GaAl3N2P2 [Pm] by GGA-PBE (remark: doubtful) → relative permittivity εr (electronic contribution, averaged over directions) 7.930, n_avg (long-wavelength limit, mean over directions) 2.816